compound  theory  remark  result
NbSn/a-ZrO$_{2}$ interface  r2SCAN  a learned potential made the glass; this method failed a lab check: effective work function on HfO₂  effective work function (EWF) 4.26 eV
Ru$_{3}$Zr/a-SiO$_{2}$ interface  r2SCAN  a learned potential made the glass  effective work function (EWF) 4.10 eV; separated-electrode WF 3.79 eV; unrelaxed W$_{ad}$ 1.72 J m-2